First-principles data

crystal  system  method  remark  isotropic 177Hf hyperfine parameter at the most spin-polarized atom in charge state -1 [MHz]
C on Hf's site near the interface of monoclinic HfO2(001) on amorphous SiO2  0.4 Å from interface 2 on the m-HfO$_2$ side, 7-fold O-coordinated site  HSE06  one site in one model; this method missed its lab check  143.7